{"formula": "NaRhGeO4", "sg": "P21/m", "case": "element: Na, temperature: 600, vacancies: 2", "xc": "PET-MAD, by classical dynamics", "remark": "from a line fitted to a curved Arrhenius plot", "activation energy for Na diffusion with 2% Na vacancies from MD with a universal potential [eV]": 0.56}